Calculated properties

## one CO molecule on free-standing monolayer h-BN with a ten-atom hole (two fused rings) whose 8 rim atoms each carry one H, the relaxed defect's two sides differ, and one is called the upper, in its physisorption well on the upper side
HSE06-D3(BJ) on r2SCAN+rVV10 geometries results
calculated band gap at Γ for a periodic sheet of 94 atoms: 5.10 eV